* zirconium oxide (ZrO) [Fm-3m], fixed ZrC cell: r²SCAN density of states within about 0.2 eV of the Fermi level 0.532 states/eV per atom, mean Fermi velocity 6.932 10⁵ m/s